formula  system  theory  remark  result
γ-polytype InSe (R3m) where Cd occupies 3.12% of the In sites, dopant density 5.3 × 10²⁰ cm⁻³  bulk layered crystal, periodic neutral dopants, site beside 3 Se and 1 In (lower half of its layer, along z), undoped r2SCAN+rVV10 lattice, site symmetry 3m, no SOC  LAK on r2SCAN+rVV10 geometries  not checked against measurements; another form is close in energy, and other methods may prefer it  zone-folding-corrected Fermi velocity ratio v_F(doped)/v_F(undoped band) 0.98; unfolded spectral weight at the Fermi level 84 %; projection of the band onto Cd atoms at the Fermi surface 4.0 %; projection of the pristine host band onto the atom the dopant replaces, at the Fermi surface 0.9 %
α-Ga2O3 (R-3c) with Ge on 6.25% of the Ga sites (2.6×10²¹ cm⁻³)  periodic array of neutral dopants, at the undoped r2SCAN lattice, no spin-orbit coupling  TASK on r2SCAN geometries  not checked against measurements  zone-folding-corrected Fermi velocity ratio v_F(doped)/v_F(undoped band) 1; unfolded spectral weight at the Fermi level 79 %; projection of the band onto Ge atoms at the Fermi surface 18 %; projection of the pristine host band onto the atom the dopant replaces, at the Fermi surface 3.3 %
SnO2 (P42/mnm) with Se on 4.17% of the Sn sites (1.1×10²¹ cm⁻³)  periodic array of neutral dopants, at the undoped r2SCAN lattice, no spin-orbit coupling  TASK on r2SCAN geometries  not checked against measurements  conduction electron group velocity as a fraction of the undoped band's at the filling level for one electron per dopant atom, corrected for folding by the dopant superlattice 0.90; Bloch spectral weight of the unfolded CB where E_F would lie if each dopant donated one electron 86 %; site-projected CB weight on Se (at the filling level for 1 electron/dopant) 3.1 %; contribution of the replaced host atom to the conduction band before doping, at the Fermi level for one electron per dopant 2.3 %
Si₃Ge (space group P-4m2) in which Zn replaces 6.25% of the Ge atoms (7.5×10²⁰ cm⁻³)  ordered alloy, neutral dopants in a periodic supercell, undoped r2SCAN lattice parameters, without SOC  r2SCAN meta-GGA  not checked against measurements; the band is ill-defined at some k-points  zone-folding-corrected Fermi velocity ratio v_F(doped)/v_F(undoped band) 0.93; unfolded spectral weight at the Fermi level 72 %; projection of the band onto Zn atoms at the Fermi surface 9.0 %; projection of the pristine host band onto the atom the dopant replaces, at the Fermi surface 2.1 %
Hg-doped InAs (F-43m, 5.6×10²⁰ cm⁻³, 3.12% of In sites substituted)  periodically arranged neutral impurities, cell dimensions from r2SCAN+rVV10 for the undoped crystal, no spin-orbit interaction  r2SCAN meta-GGA  not checked against measurements  zone-folding-corrected Fermi velocity ratio v_F(doped)/v_F(undoped band) 1; unfolded spectral weight at the Fermi level 88 %; projection of the band onto Hg atoms at the Fermi surface 4.2 %; projection of the pristine host band onto the atom the dopant replaces, at the Fermi surface 0.8 %
GaAlAs₂ (space group P-4m2) in which Mg replaces 6.25% of the Al atoms (6.8×10²⁰ cm⁻³)  ordered alloy, neutral dopants in a periodic supercell, undoped r2SCAN lattice parameters, without SOC  HSE06 on r2SCAN geometries  not checked against measurements  zone-folding-corrected Fermi velocity ratio v_F(doped)/v_F(undoped band) 0.97; unfolded spectral weight at the Fermi level 94 %; projection of the band onto Mg atoms at the Fermi surface 0.7 %; projection of the pristine host band onto the atom the dopant replaces, at the Fermi surface 0.5 %
InN (space group P63mc) with 1.39% O occupancy of the N sites (4.5×10²⁰ O atoms per cm³)  periodically doped with neutral impurities, r2SCAN cell parameters from before doping, excluding SOC  TASK on r2SCAN geometries  not checked against measurements  zone-folding-corrected Fermi velocity ratio v_F(doped)/v_F(undoped band) 0.99; unfolded spectral weight at the Fermi level 98 %; projection of the band onto O atoms at the Fermi surface 0.8 %; projection of the pristine host band onto the atom the dopant replaces, at the Fermi surface 0.9 %
ZnSe (F-43m) with Na on 6.25% of the Zn sites (1.4×10²¹ cm⁻³)  periodic array of neutral dopants, at the undoped r2SCAN lattice, no spin-orbit coupling  r2SCAN meta-GGA  not checked against measurements  zone-folding-corrected Fermi velocity ratio v_F(doped)/v_F(undoped band) 0.83; unfolded spectral weight at the Fermi level 77 %; projection of the band onto Na atoms at the Fermi surface 0.3 %; projection of the pristine host band onto the atom the dopant replaces, at the Fermi surface 1.4 %